Simulation summary

| crystal | space group | system | theory | result |
|---|---|---|---|---|
| RuK2Cl4Br2 | No. 139 | (101) face, 11.4-Å-thick slab | DFT-HSE06 | IP 6.77 eV |
| Al3PAsSb | No. 1 | titanium substitutional on aluminum (site 6 of 6), 1 out of 24 | HSE06+SOC | calculated widest band gap in the vicinity of the Fermi level 1.200 eV; calculated ε(lowest unoccupied) − ε(highest occupied) 1.200 eV; net magnetic moment of the simulation cell (spin only) 1.002 μ_B; largest single-site spin moment (m_max) 0.901 μ_B; largest magnitude of the atomic orbital moment μL 0.023 μ_B |